With r2SCAN, we obtain for Zn6PdMg2 (space group C2/m) a bulk modulus of 80 GPa.
With r2SCAN, we obtain for Pd4Cu3Al (space group I4/mmm) a bulk modulus of 176 GPa.
Calculations on MgTeO3 (space group Pnma) with r2SCAN yield a bulk modulus of 94 GPa.
With r2SCAN, we obtain for InSc2S (space group R-3m) a bulk modulus of 81 GPa.
With r2SCAN, we obtain for Sn2MnLa6S14 (space group P3) a bulk modulus of 59 GPa.
Calculations on ZnHgSeS (space group R3m) with r2SCAN+rVV10 yield a bulk modulus of 64 GPa.
With r2SCAN+rVV10, we obtain for ScLaSe3 (space group Pnma) a bulk modulus of 71 GPa.
With r2SCAN, we obtain for PdNb3 (space group Cmmm) a bulk modulus of 187 GPa.